Calculated properties

2H-WS2 (P63/mmc), Ce on W's site, with the pure elements as reservoirs
functional: DFT-HSE06
remark: a hybrid suits this metal reservoir poorly; not checked against measurements
defect formation energy at mid-gap: -0.12 eV